Calculated properties

Crystal, Symmetry, Functional, ΔH_f [eV atom⁻¹]
hexagonal Ta₅Al₃C, P6₃/mcm, DFT (r2SCAN), -0.4